Simulation summary

HISS run on monoclinic NbTi3O8 (niobium titanium oxide) (space group No. 12), neutral O_{i}, 36-atom cell finished: average DOS within approximately ±0.4 eV of the Fermi level = 0.145 states/eV per atom
PET-OMat-S (machine-learned potential) run on (110)-oriented tetragonal Ta-Nb-Cr-Fe compound TaNbCrFe surface (space group No. 99), 6.5 Å film finished: γ_surf = 2.5 J/m²